Computed values

Zr-substituted rutile GeO$_2$ (P42/mnm) ([Zr] = 2.2×10²¹ cm⁻³, 6.25% of Ge sites), regularly spaced neutral dopants, constrained to the pristine r2SCAN cell, no SO coupling by HSE06 on r²SCAN geometries (remark: not checked against measurements) -> centroid of the lowest Zr d-derived conduction-band level above the VBM 5.74 eV, minimum energy of the lowest Zr d level in the CB, measured from the valence band maximum 5.72 eV, lowest Zr d conduction-band resonance, upper edge above the VBM 5.79 eV, occupation of the lowest conduction-band Zr d level 0.0 %, Zr-projected weight of the lowest Zr d state in the conduction band 67 %
rutile GeO2 (P42/mnm) with Zr on 4.17% of the Ge sites (1.5×10²¹ cm⁻³), periodic array of neutral dopants, at the undoped r2SCAN lattice, no spin-orbit coupling by r2SCAN (remark: not checked against measurements) -> centroid of the lowest Zr d-derived conduction-band level above the VBM 4.35 eV, minimum energy of the lowest Zr d level in the CB, measured from the valence band maximum 4.24 eV, lowest Zr d conduction-band resonance, upper edge above the VBM 4.47 eV, occupation of the lowest conduction-band Zr d level 0.0 %, Zr-projected weight of the lowest Zr d state in the conduction band 62 %